DFT results

## La4Pd3Bi8 [P-4m2]
r2SCAN+rVV10 results
average volume of lanthanum atoms by Bader partitioning: 23.4 Å^3
average volume of palladium atoms by Bader partitioning: 20.9 Å^3
average volume of bismuth atoms by Bader partitioning: 33.9 Å^3

## Nb4V2Mo3 [No. 164]
r²SCAN results
average volume of niobium atoms by Bader partitioning: 16.2 Å^3
average volume of vanadium atoms by Bader partitioning: 12.5 Å^3
average volume of molybdenum atoms by Bader partitioning: 18.6 Å^3

## V5MnRu6 [No. 65]
r²SCAN results
average volume of vanadium atoms by Bader partitioning: 9.3 Å^3
average volume of manganese atoms by Bader partitioning: 10.2 Å^3
average volume of ruthenium atoms by Bader partitioning: 17.4 Å^3

## Y3Ni2Ge4 [No. 12]
r²SCAN results
average volume of yttrium atoms by Bader partitioning: 15.6 Å^3
average volume of nickel atoms by Bader partitioning: 14.9 Å^3
average volume of germanium atoms by Bader partitioning: 23.0 Å^3

## Au14InGe [Amm2]
r²SCAN results
average volume of gold atoms by Bader partitioning: 18.1 Å^3
average volume of indium atoms by Bader partitioning: 15.3 Å^3
average volume of germanium atoms by Bader partitioning: 15.8 Å^3

## Rb2NaCeF6 [No. 87]
r2SCAN+U results
average volume of rubidium atoms by Bader partitioning: 26.4 Å^3
average volume of sodium atoms by Bader partitioning: 8.0 Å^3
average volume of cerium atoms by Bader partitioning: 17.8 Å^3
average volume of fluorine atoms by Bader partitioning: 17.5 Å^3

## InTa4Se4S4 [No. 216]
r²SCAN results
average volume of indium atoms by Bader partitioning: 20.0 Å^3
average volume of tantalum atoms by Bader partitioning: 13.8 Å^3
average volume of selenium atoms by Bader partitioning: 26.9 Å^3
average volume of sulfur atoms by Bader partitioning: 26.1 Å^3

## TiTa3Ir4 [P4/mmm]
r²SCAN results
average volume of titanium atoms by Bader partitioning: 8.5 Å^3
average volume of tantalum atoms by Bader partitioning: 13.0 Å^3
average volume of iridium atoms by Bader partitioning: 19.3 Å^3

## FeNiP6 [No. 12]
r²SCAN results
average volume of iron atoms by Bader partitioning: 10.1 Å^3
average volume of nickel atoms by Bader partitioning: 10.7 Å^3
average volume of phosphorus atoms by Bader partitioning: 15.8 Å^3

## Sc2ZrFe4Si4 [Immm]
r²SCAN results
average volume of scandium atoms by Bader partitioning: 10.4 Å^3
average volume of zirconium atoms by Bader partitioning: 14.5 Å^3
average volume of iron atoms by Bader partitioning: 13.5 Å^3
average volume of silicon atoms by Bader partitioning: 18.3 Å^3

## CoTaS4 [No. 31]
r2SCAN+rVV10 results
average volume of cobalt atoms by Bader partitioning: 9.1 Å^3
average volume of tantalum atoms by Bader partitioning: 11.6 Å^3
average volume of sulfur atoms by Bader partitioning: 22.4 Å^3

## C13H10BrNO2 [No. 2]
r2SCAN+rVV10 results
average volume of carbon atoms by Bader partitioning: 10.0 Å^3
average volume of hydrogen atoms by Bader partitioning: 5.5 Å^3
average volume of oxygen atoms by Bader partitioning: 17.3 Å^3
average volume of nitrogen atoms by Bader partitioning: 14.2 Å^3
average volume of bromine atoms by Bader partitioning: 35.2 Å^3

## CaYCuSe3 [No. 11]
r²SCAN results
average volume of calcium atoms by Bader partitioning: 14.3 Å^3
average volume of yttrium atoms by Bader partitioning: 14.9 Å^3
average volume of copper atoms by Bader partitioning: 13.8 Å^3
average volume of selenium atoms by Bader partitioning: 33.6 Å^3

## Ni5Zn4Ga [No. 123]
r²SCAN results
average volume of nickel atoms by Bader partitioning: 12.0 Å^3
average volume of zinc atoms by Bader partitioning: 11.2 Å^3
average volume of gallium atoms by Bader partitioning: 11.5 Å^3

## Pd8Zn2Si [No. 71]
r²SCAN results
average volume of palladium atoms by Bader partitioning: 16.3 Å^3
average volume of zinc atoms by Bader partitioning: 11.3 Å^3
average volume of silicon atoms by Bader partitioning: 9.5 Å^3

## Na2Ca3I8 [C2/m]
r2SCAN+rVV10 results
average volume of sodium atoms by Bader partitioning: 10.4 Å^3
average volume of calcium atoms by Bader partitioning: 14.6 Å^3
average volume of iodine atoms by Bader partitioning: 54.8 Å^3

## K2NaInBr6 [No. 14]
r2SCAN+rVV10 results
average volume of potassium atoms by Bader partitioning: 21.7 Å^3
average volume of sodium atoms by Bader partitioning: 9.4 Å^3
average volume of indium atoms by Bader partitioning: 15.1 Å^3
average volume of bromine atoms by Bader partitioning: 39.9 Å^3

## Cd4Te3S [No. 31]
r2SCAN+rVV10 results
average volume of cadmium atoms by Bader partitioning: 23.4 Å^3
average volume of tellurium atoms by Bader partitioning: 43.8 Å^3
average volume of sulfur atoms by Bader partitioning: 30.6 Å^3

## BiAs [No. 160]
r2SCAN+rVV10 results
average volume of bismuth atoms by Bader partitioning: 27.9 Å^3
average volume of arsenic atoms by Bader partitioning: 27.8 Å^3

## Zn5Bi [No. 191]
r²SCAN results
average volume of zinc atoms by Bader partitioning: 15.7 Å^3
average volume of bismuth atoms by Bader partitioning: 28.3 Å^3

## Sc2TaRh5B2 [No. 127]
r²SCAN results
average volume of scandium atoms by Bader partitioning: 9.8 Å^3
average volume of tantalum atoms by Bader partitioning: 13.4 Å^3
average volume of rhodium atoms by Bader partitioning: 17.5 Å^3
average volume of boron atoms by Bader partitioning: 8.1 Å^3

## La5Fe2Ag [I4/mcm]
r²SCAN results
average volume of lanthanum atoms by Bader partitioning: 28.7 Å^3
average volume of iron atoms by Bader partitioning: 25.8 Å^3
average volume of silver atoms by Bader partitioning: 35.1 Å^3

## Ba2CuPaS5 [No. 36]
r2SCAN+rVV10 results
average volume of barium atoms by Bader partitioning: 25.9 Å^3
average volume of copper atoms by Bader partitioning: 13.7 Å^3
average volume of protactinium atoms by Bader partitioning: 18.9 Å^3
average volume of sulfur atoms by Bader partitioning: 29.0 Å^3

## C18H14FNO3S [No. 2]
r2SCAN+rVV10 results
average volume of carbon atoms by Bader partitioning: 10.9 Å^3
average volume of hydrogen atoms by Bader partitioning: 6.2 Å^3
average volume of oxygen atoms by Bader partitioning: 16.7 Å^3
average volume of nitrogen atoms by Bader partitioning: 13.3 Å^3
average volume of sulfur atoms by Bader partitioning: 5.5 Å^3
average volume of fluorine atoms by Bader partitioning: 14.3 Å^3